[OFR2] orthorhombic palladium monosilicide(1 1 0) surface, 8.7 Å thick layer: E_vac − EF = 4.5 eV
[r²SCAN] Fr₄ZnP₂ (francium zinc phosphide) (R3̄m, rhombohedral), neutral Zn vacancy, supercell size: 28 atoms: avg. 1NN radial relaxation around the defect (+ outward, − inward) = 0.194 Å, max. displacement of host atoms = 0.194 Å
[HSEsol+SOC] TaW2MoN4 (P-6m2), (11-20) surface, 5.7 Å film: density of states within about 0.2 eV of the Fermi energy = 0.265 states/eV per atom
[PBEsol] Nb₅Se₄ (niobium selenide) (I4/m, tetragonal), Ga on the Nb site (7-fold site), 1-in-15 replacement: density of states within about 0.4 eV of the Fermi energy = 0.517 states/eV per atom